DFT results

formula; symmetry; case; theory; remark; highest-frequency Γ mode without LO–TO splitting [cm-1]
MoSi2-type PdZr2; I4/mmm, #139; +4.5% [110]/[001] shear strain; HSE06; without LO-TO splitting; 236
GaBiO3; R3c, #161; -; r2SCAN; without LO-TO splitting; 690
Pb3Ru5; Cmmm, #65; -; r2SCAN; without LO-TO splitting; 191
Zn3Cd4S6Se; R3m, #160; (0001)-plane biaxial strain: +1%, cell clamped out of plane; Stillinger-Weber (force field); without LO-TO splitting; 437
CaAgSCl; R-3m; on the lattice of CaAgSeCl; r2SCAN+D3(BJ); without LO-TO splitting; 290
Co4Cu3Ge2; P-3m1, #164; -; PBEsol; without LO-TO splitting; 274
1T-platinum ditelluride; -; +1.5% [1-100]/[11-20] shear strain; PET-MAD-S 1.6 (machine-learned potential); without LO-TO splitting; 163
Mo4W3Nb2; P-3m1, #164; -; HISS; without LO-TO splitting; 271